First-principles data

When Cu substituting for Ni in ScMnNi4 [F-43m] (1 in 16) is calculated with vdW-DF2, the density of states within about 0.4 eV of the Fermi energy is 0.875 states/eV per atom, the spin polarisation in the vicinity of the Fermi level is -31.48 %, the cell spin magnetic moment is 19.98 Bohr magnetons and the max. atomic spin moment ms is 3.621 Bohr magnetons.
We ran r2SCAN on a neutral C interstitial in YZr2Ga9 [P4/mmm] (24-atom cell) and found that its density of states within about 0.4 eV of the Fermi energy is 0.353 states/eV per atom.
We ran HSE03 on B2 CoAl and found that its density of states within about 0.4 eV of the Fermi energy is 0.289 states/eV per atom.
When tetragonal LaCr₂Si₂C [P4/mmm, No. 123] is calculated with PBEsol, the density of states within about 0.4 eV of the Fermi energy is 0.727 states/eV per atom, the spin polarisation in the vicinity of the Fermi level is 4.56 % and the max. atomic spin moment ms is 0.227 Bohr magnetons.
When monoclinic La₆Ga₂BC [Cm, No. 8] is calculated with PBEsol, the density of states within about 0.4 eV of the Fermi energy is 0.891 states/eV per atom.
When a Ta_{Ag} center (site 2 of 2) in 4H hexagonal Ag (1 out of 36) is calculated with r2SCAN+rVV10, the density of states within about 0.4 eV of the Fermi energy is 0.338 states/eV per atom.
We ran MS0 on Ga substituting for Cu in Pd6AuCu2Sn3 [Pmmm] (25% Ga) and found that its density of states within about 0.4 eV of the Fermi energy is 0.414 states/eV per atom.
When a Hf_{Ti} center in rhombohedral CaTiSb₂ [R3̄m, No. 166] (25% Hf-doped) is calculated with BEEF-vdW, the density of states within about 0.4 eV of the Fermi energy is 0.463 states/eV per atom.